Calculated properties

ordered GeS0.5Te0.5 [Cm], neutral Te-site vacancy, 36 atoms per supercell, pure elements as reference by SevenNet-l3i5 (machine-learned potential) => E_f 1.67 eV
ordered Ge0.9375Si0.0625 [P3m1], neutral Ge-site vacancy (site 10 of 15), silicon-rich, 48 atoms/cell by PBEsol => E_f 2.14 eV
Cd3Hg3Se2Te4 [P3m1], neutral Hg-site vacancy (site 1 of 3), 36 atoms per supercell, pure elements as reference by PBEsol (remark: doubtful: it includes the strain energy of another functional's geometry) => E_f 2.18 eV
rhombohedral graphite (carbon), neutral H interstitial defect, biaxially strained by -0.75% in the (0001) plane, supercell of 32 atoms, pure-element chemical potentials by vdW-DF-cx (remark: doubtful: it includes the strain energy of another functional's geometry) => E_f 1.41 eV
GaAl2NAs2 [Imm2], neutral Ga-site vacancy, 30 atoms per supercell, pure elements as reference by PET-MAD-S 1.6 (machine-learned potential) => E_f 2.70 eV
HfSn2GeO8 [Pm], neutral O-site vacancy (site 2 of 8), 24 atoms per supercell, pure elements as reference by MACE-MPA-0+D3(BJ) (machine-learned potential) => E_f 4.29 eV
Hf2ZrTaO8 [Amm2], neutral Ta self-interstitial, 24 atoms per supercell, pure elements as reference by r2SCAN (remark: doubtful: it includes the strain energy of another functional's geometry) => E_f 5.43 eV
In4Ga2P3As3 [P1], neutral As-on-P antisite (site 3 of 3), 24-atom cell, from the pure elements by PBEsol => E_f -0.03 eV
ordered GaP0.75As0.25 [Amm2], neutral P-site vacancy (site 1 of 2), 32 atoms per supercell, pure elements as reference by PBEsol (remark: doubtful: it includes the strain energy of another functional's geometry) => E_f 3.21 eV
TaWMo2N4 [P2/m], neutral Ta-site vacancy, 32 atoms per supercell, pure elements as reference by PBEsol => E_f 1.80 eV
chalcopyrite MgSiN2 [I-42d], neutral Si vacancy, 32-atom cell, from the pure elements by PBE+D4 (remark: doubtful: it includes the strain energy of another functional's geometry) => E_f 11.43 eV
HfTiGeSi3 [C2], neutral B interstitial defect, 36 atoms per supercell, pure elements as reference by PBEsol => E_f 0.64 eV
CaMg4Hf [P-6m2], neutral Hf-site vacancy, 36 atoms per supercell, pure elements as reference by r2SCAN (remark: doubtful: it includes the strain energy of another functional's geometry) => E_f 0.52 eV
ordered Sn0.75Ge0.25O2 [Pmmm], neutral F interstitial defect, 24 atoms per supercell, pure elements as reference by SevenNet-l3i5+D3(BJ) (machine-learned potential) => E_f 0.90 eV
cubic BAs [F-43m], neutral B-on-As antisite, 54-atom cell, B-rich by PBE+D3 (remark: doubtful: it includes the strain energy of another functional's geometry) => E_f 2.16 eV
PdNiGe [P4/nmm], neutral Ni-on-Pd antisite defect, 24 atoms per supercell, pure elements as reference by PBEsol => E_f 0.76 eV
SiO2 (silicon(IV) oxide) [Fddd], neutral Si-site vacancy, silicon-rich, 36 atoms/cell by PBEsol (remark: doubtful) => E_f 16.30 eV
Se (elemental selenium) [P3_121], neutral Cu interstitial defect, 27 atoms per supercell, pure elements as reference by PBE+D3(BJ) => E_f 1.39 eV
211 MAX phase vanadium aluminium carbide, neutral vanadium-site vacancy, 32 atoms per supercell, pure elements as reference by r2SCAN => E_f 3.83 eV
Sr2BN2Br [R-3m], neutral N vacancy, 24-atom cell, from the pure elements by LDA (remark: doubtful: it includes the strain energy of another functional's geometry) => E_f 4.45 eV
TaMoS3Se [P3m1], neutral Mo-site vacancy, 24 atoms per supercell, pure elements as reference by LDA (remark: doubtful: it includes the strain energy of another functional's geometry) => E_f 5.90 eV
Zr2N [P4_2/mnm], neutral N-site vacancy, nitrogen-rich, 24 atoms/cell by MACE-MPA-0 (machine-learned potential) => E_f 3.96 eV
Ti2InC [P63/mmc], neutral Ti vacancy, 32-atom cell, from the pure elements by PBE (remark: doubtful: it includes the strain energy of another functional's geometry) => E_f 4.98 eV
Tl2ZnGeSe4 [I-42m], neutral Zn vacancy, 32-atom cell, from the pure elements by PBEsol => E_f 2.53 eV
sulvanite-type Cu3TaSe4 [P-43m], neutral Se vacancy, 32-atom cell, from the pure elements by PET-OMat-S (machine-learned potential) => E_f 3.66 eV
Hf3SSe5 [P3m1], neutral H interstitial, 36-atom cell, from the pure elements by rVV10 (remark: doubtful: it includes the strain energy of another functional's geometry) => E_f 0.93 eV
fcc copper, neutral N interstitial defect, 27 atoms per supercell, pure elements as reference by PET-OMAD-S (machine-learned potential) => E_f 1.88 eV
KFe2S3 [Cmcm], neutral Fe self-interstitial, 24 atoms per supercell, pure elements as reference by r²SCAN+rVV10 (remark: doubtful: it includes the strain energy of another functional's geometry) => E_f 0.74 eV
GaAl5N6 [R3], neutral Al-site vacancy (site 3 of 3), 48 atoms per supercell, pure elements as reference by revPBE+D3(BJ) (remark: doubtful: it includes the strain energy of another functional's geometry) => E_f 9.42 eV
ordered PbS0.5Se0.5 [P4/mmm], neutral S-site vacancy, 32 atoms per supercell, pure elements as reference by PBEsol => E_f 2.11 eV
InAlPSb [Pmm2], neutral Sb-site vacancy, 32 atoms per supercell, pure elements as reference by PBE (remark: doubtful) => E_f 1.94 eV
TiReSi [P-62m], neutral Re-on-Si antisite defect (6-fold site), 27 atoms per supercell, pure elements as reference by r²SCAN+D3(BJ)-ATM => E_f 4.04 eV